Al₃MgPd₄ [#229] by AM05 (remark: doubtful: it includes the strain energy of another functional's geometry) → energy of mixing from PdAl and PdMg in the Pm-3m structure -19.41 meV/atom